{"formula": "Cu3Si", "case": "(100) film, about 7 Å thick", "xc": "PBEsol", "DOS near EF (about ±0.2 eV) [states/eV per atom]": 0.261}
{"formula": "MoTa", "case": "(100) thin film, about 10 Å thick", "xc": "PBE", "DOS near EF (about ±0.2 eV) [states/eV per atom]": 1.272}